a-Si3N4 with 4.3 NH2/nm² and 4.3 NH/nm², reaction [C2H3O2]* + MoO2Br2 → Br* + [C2H3O2]MoO2Br at a full inhibitor layer of acetic acid (bound by AcOH + NH2* → C2H3O2* + NH3; 4.3 per nm²), less one molecule per cell,, 1.16 nm² cell, gas at 10 Pa / transition-state theory on r2SCAN+rVV10 (remark: not checked against measurements; from a constrained structure, not a true saddle; its edge-sharing tetrahedra may be unusually reactive; one patch of a glass that a learned potential made; the slab has a lower form; with estimated vibrations) / base-10 logarithm of the Arrhenius A factor for reaction from the adsorbed precursor state in s⁻¹ at 400 °C 13.2 / log10(k/s⁻¹) from the adsorbed state at 400 °C -3.3
amorphous HfO2 film surface with an areal OH density of 6.7/nm², reaction O-H* + Hf(MeCp)2Me(OMe) → O-Hf(MeCp)2(OMe)* + CH4 (Hf(MeCp)2Me(OMe) = methoxo(methyl)bis(methylcyclopentadienyl)hafnium) at a full inhibitor layer of aniline (bound by aniline + OH* → C6H6N* + H2O; 4.2 per nm²), 1.19 nm² cell, gas at 10 Pa / transition-state theory on r2SCAN+rVV10 (remark: not checked against measurements; a surface atom is drawn up, over an unknown barrier; from a constrained structure, not a true saddle; one patch of a glass that a learned potential made; with estimated vibrations) / base-10 logarithm of the Arrhenius A factor for reaction from the adsorbed precursor state in s⁻¹ at 250 °C 10.1 / log10(k/s⁻¹) from the adsorbed state at 250 °C -24.8
clean (110) surface of molybdenum, reaction Mo(NtBu)2(NMe2)2 → Mo(NtBu)(NMe2)2* + NtBu* (Mo(NtBu)2(NMe2)2 = bis(tert-butylimido)bis(dimethylamido)molybdenum) at a full inhibitor layer of 3-hexyne (bound by hexyne → C6H9* + ½ H2; 3.3 per nm²), 1.54 nm² cell, gas at 10 Pa / transition-state theory on r2SCAN+rVV10 (remark: not checked against measurements; from a constrained structure, not a true saddle; its electronic state is in doubt; with estimated vibrations) / base-10 logarithm of the Arrhenius A factor for reaction from the adsorbed precursor state in s⁻¹ at 250 °C 9.5 / log10(k/s⁻¹) from the adsorbed state at 250 °C -48.9
bare TiN(100), reaction Mo(PhEt)2 → Mo(PhEt)* + PhEt* (Mo(PhEt)2 = bis(ethylbenzene)molybdenum) at a full inhibitor layer of aniline (bound by aniline → C6H6N* + ½ H2; 4.5 per nm²), less one molecule per cell,, 1.78 nm² cell, gas at 10 Pa / transition-state theory on r2SCAN+rVV10 (remark: not checked against measurements; from a constrained structure, not a true saddle; with estimated vibrations) / base-10 logarithm of the Arrhenius A factor for reaction from the adsorbed precursor state in s⁻¹ at 250 °C 12.8 / log10(k/s⁻¹) from the adsorbed state at 250 °C -37.0
amorphous SiO2 film surface with an areal OH density of 4.1/nm², reaction [C4H7O2]* + Ru(EtCp)2 → EtCp* + [C4H7O2]Ru(EtCp) (Ru(EtCp)2 = bis(ethylcyclopentadienyl)ruthenium) at a full inhibitor layer of butanoic acid (bound by nPrCOOH + OH* → C4H7O2* + H2O; 3.4 per nm²), 1.45 nm² cell, gas at 10 Pa / transition-state theory on r2SCAN+rVV10 (remark: not checked against measurements; a higher saddle may lie on the way; from a constrained structure, not a true saddle; one patch of a glass that a learned potential made; the slab has a lower form; with estimated vibrations) / base-10 logarithm of the Arrhenius A factor for reaction from the adsorbed precursor state in s⁻¹ at 250 °C 11.1 / log10(k/s⁻¹) from the adsorbed state at 250 °C -28.4
amorphous Al2O3 film surface with an areal OH density of 7.2/nm², reaction FC6H4NH2 → C6H5FN* + H* (by N-H scission), 1.11 nm² cell, gas at 10 Pa / transition-state theory on r2SCAN+rVV10 (remark: this method missed its lab check on sticking probabilities; one patch of a glass that a learned potential made; the slab has a lower form; with estimated vibrations) / base-10 logarithm of the Arrhenius A factor for reaction from the adsorbed precursor state in s⁻¹ at 250 °C 12.4 / log10(k/s⁻¹) from the adsorbed state at 250 °C 1.6
bare Cu(111), reaction Zr(NMe2)4 → Zr(NMe2)3* + NMe2* (Zr(NMe2)4 = tetrakis(dimethylamido)zirconium) at a full inhibitor layer of acetylacetone (enol) (bound by Hacac → C5H7O2* + ½ H2; 2.7 per nm²), 1.48 nm² cell, gas at 10 Pa / transition-state theory on r2SCAN+rVV10 (remark: not checked against measurements; a higher saddle may lie on the way; from a constrained structure, not a true saddle; the inhibitors move aside, over an unknown barrier; with estimated vibrations) / base-10 logarithm of the Arrhenius A factor for reaction from the adsorbed precursor state in s⁻¹ at 250 °C 9.2 / log10(k/s⁻¹) from the adsorbed state at 250 °C -0.8
clean (0001) surface of ruthenium, reaction Ru(PhEt)(Et-chd) → Ru(PhEt)* + Et-chd* (Ru(PhEt)(Et-chd) = (1-ethyl-1,4-cyclohexadiene)(ethylbenzene)ruthenium) at a full inhibitor layer of acetic acid (bound by AcOH → C2H3O2* + ½ H2; 7.6 per nm²), less one molecule per cell,, 1.57 nm² cell, gas at 10 Pa / transition-state theory on r2SCAN+rVV10 (remark: not checked against measurements; a surface atom is drawn up, over an unknown barrier; from a constrained structure, not a true saddle; with estimated vibrations) / base-10 logarithm of the Arrhenius A factor for reaction from the adsorbed precursor state in s⁻¹ at 250 °C 15.0 / log10(k/s⁻¹) from the adsorbed state at 250 °C -57.7
clean (110) surface of tungsten, reaction [C4H9N]H* + Hf(NMe2)4 → [C4H9N]Hf(NMe2)3* + HNMe2 (Hf(NMe2)4 = tetrakis(dimethylamido)hafnium) at a full inhibitor layer of butylamine (bound by BuNH2 → C4H10N* + ½ H2; 6.1 per nm²), less one molecule per cell,, 1.48 nm² cell, gas at 10 Pa / transition-state theory on r2SCAN+rVV10 (remark: not checked against measurements; from a constrained structure, not a true saddle; with estimated vibrations) / base-10 logarithm of the Arrhenius A factor for reaction from the adsorbed precursor state in s⁻¹ at 250 °C 8.5 / log10(k/s⁻¹) from the adsorbed state at 250 °C -56.7